Computed values

Task: estimate the WC result for the (010) surface of In2GaAl3P3As3 in Cm (6.1 Å film).
Answer: ionization energy 5.16 eV

Task: estimate the PBE+D3(BJ) result for ordered ZnTe0.75Se0.25 in P-43m, No. 215.
Answer: polycrystalline longitudinal elastic wave velocity v_l 3.879 km s⁻¹, transverse sound velocity v_t of the polycrystalline aggregate 2.068 km s⁻¹ and θ_D from the mean sound velocity 229.1 K

Q: What does PET-OMat-S (machine-learned potential) give for CrMoN2 in Pmm2, No. 25?
A: The atomic volume is 9.2 Å^3/atom.

Task: estimate the LDA result for the (0001) surface of α-quartz silicon(IV) oxide (thickness t = 9.1 Å).
Answer: ionization energy 8.62 eV
In the lab, SiO2 (amorphous) shows an ionisation energy of 9.4 eV.

Task: estimate the PBEsol result for a neutral O vacancy (6-fold site) in Sr2ScVO6 in I4/m (30-atom cell).
Answer: mean outward relaxation of the nearest neighbours around the defect 0.196 Å and maximum displacement of a host atom from its unrelaxed position 0.471 Å

Task: estimate the PET-MAD-S 1.6 (machine-learned potential) result for HfZr4N5 in R-3m.
Answer: second-order elastic constant C44 168.6 GPa and Poisson's ratio (Voigt–Reuss–Hill average) 0.241

Q: What does PBE give for the (100) surface of C54 TiGe2 in Fddd (5.1 Å film)?
A: The WF is 4.64 eV.

Q: What does LDA give for a (110) slab of iron rhodium (approximately 10 Å thick, with In on the outermost Fe sites)?
A: The calculated energy gap is 0.00 eV.

Task: estimate the HSE06 result for zincblende tin monocarbide.
Answer: calculated max. energy gap near E_F 1.588 eV and calculated energy separation between the highest filled and lowest empty states 1.588 eV

Task: estimate the AM05 result for a Cu_Mg center (site 1 of 2) in Mg2SnSiN4 in I-4, No. 82 (1 in every 8 substituted) (remark: doubtful).
Answer: total spin moment per cell 0.124 μB and largest atomic spin magnetic moment 0.054 μB

Task: estimate the WC result for the (010) surface of Hf2ZrCN2 in Imm2, No. 44 (thickness t = 4.6 Å).
Answer: WF 2.25 eV

Q: What does PBE give for a (001) slab of elemental lead (approximately 7 Å thick, with Sb on the outermost Pb sites)?
A: The density of states N(E) averaged over approximately E_F ± 0.2 eV is 0.697 states/eV per atom.